- LaNiZn in #189: DFT (PBEsol) magnetic moment 0.0 μB/atom
- Li2GdScNb20O32 in #1: HSE06 hybrid DFT calculated minimum direct band gap 1.06 eV, calculated density 5.98 g cm⁻³, E_hull (compound itself excluded from the hull) 106 meV per atom
- ordered In0.5Al0.5Se in #140: r2SCAN+rVV10 calculated density 4.96 g cm⁻³, E_hull (compound itself excluded from the hull) -48 meV per atom, cohesive energy per atom 3.78 eV per atom, DOS at EF 0.05 per eV per atom
- InSe (indium monoselenide) in #140: r2SCAN+rVV10 formation energy per atom -0.6 eV per atom; vs experiment: InSe (rhombohedral, R3m): formation enthalpy -118 kJ/mol (298 K)
- K2B5C4N3 in #38: r2SCAN+rVV10 calculated density 1.74 g cm⁻³, cohesive energy per atom 6.17 eV per atom, DOS at EF 0.183 per eV per atom
- SrLa3Al4O12 in #166, neutral V_O defect: r2SCAN meta-GGA total magnetic moment change ΔM upon vacancy formation 0.00 μB
- Zn5OS4 in #82: HSE06 hybrid DFT calculated minimum direct band gap 2.47 eV
- Ti2Nb3Ga3 in P63/mcm: r2SCAN meta-GGA mean atomic volume 16 Å3/atom
- Ca6Mg23 in #225: DFT (PBEsol) calculated E_gap 0.0 eV
- α-BiB3O6 in C2: r2SCAN meta-GGA formation energy per atom -2.3 eV per atom
- Zr3AlC2 MAX phase: r2SCAN meta-GGA particle elongation (Gibbs–Wulff construction) 1.07, flatness of the crystal's equilibrium form 1, area fraction of the dominant facet family in the Wulff shape 49 %, average surface energy γ_avg of the Wulff particle 2.02 J m-2, formation energy of a 5-nanometer particle -0.593 eV per atom, sphericity of the Wulff shape 0.93
- ZnAl in #166, (0001) surface plane: the study of adsorption in HSE06 (starting from r2SCAN's structures) E_ads(Cl) from HSE06 -0.52 eV